[PBEsol ΔSCF on r²SCAN+rVV10 geometries] bare Cu(111), surface Cu atom (bonded to 2 H and 9 Cu; 0.1 Å above the adsorbate-free surface's top heavy atom) beside the adsorbed product of the step SiH2* → SiH* + H* (earlier: SiH4 dissociates at its bond to H, then the fragment gives H to the face), coverage 1.14 per nm² (remark: its lab check passed, but had no case like this; the product may have lower forms): Cu 2p3/2 binding energy (referenced to the Fermi level, calibrated to one measured line) = 932.87 eV, EB(Cu 2p3/2) − EB(substrate Cu 2p3/2) = 0.06 eV